r2SCAN predicts that InSnF3 [P-1] has a conduction-band effective mass of 0.96 m_e.
r2SCAN+rVV10 gives YLF (LiYF4) a conduction-band effective mass of 10.63 m_e.
r2SCAN predicts that SrCd2Br6 [P-31m] has a conduction-band effective mass of 0.37 m_e.
r2SCAN+rVV10 predicts that 3R-AgScO2 has a conduction-band effective mass of 0.63 m_e.
r2SCAN+rVV10 predicts that cubic PbZrO3 [Pm-3m] has a conduction-band effective mass of 0.30 m_e.
r2SCAN gives PbAl2O4 [Ama2] a conduction-band effective mass of 1.03 m_e.
r2SCAN+rVV10 predicts that GeClF3 [R3m] has a conduction-band effective mass of 0.80 m_e.
r2SCAN+rVV10 gives Li2Al2TeO7 [R32] a conduction-band effective mass of 0.77 m_e.
r2SCAN gives TlPbPO4 [Pnma] a conduction-band effective mass of 0.95 m_e.
r2SCAN+rVV10 gives Li2PbF6 [R-3] a conduction-band effective mass of 1.03 m_e.
r2SCAN+rVV10 gives NaInGeO4 [Pnma] a conduction-band effective mass of 0.32 m_e.
r2SCAN+rVV10 predicts that BiCdO2Cl [P2_1/m] has a conduction-band effective mass of 0.70 m_e.
r2SCAN+rVV10 predicts that SrPb(BO3)2 [R-3] has a conduction-band effective mass of 0.92 m_e.
r2SCAN gives Cd(BF4)I [C2] a conduction-band effective mass of 0.54 m_e.
r2SCAN+D4 gives CdSb2O4 [C2/m] a conduction-band effective mass of 0.79 m_e.
r2SCAN predicts that TlSbF6 [R-3] has a conduction-band effective mass of 1.22 m_e.
r2SCAN+rVV10 predicts that K2PbF6 [P-3m1] has a conduction-band effective mass of 0.95 m_e.
r2SCAN+rVV10 predicts that LiInO2 [Pna21] has a conduction-band effective mass of 0.36 m_e.
r2SCAN gives Zn3Be2Te5 [C2] a conduction-band effective mass of 0.39 m_e.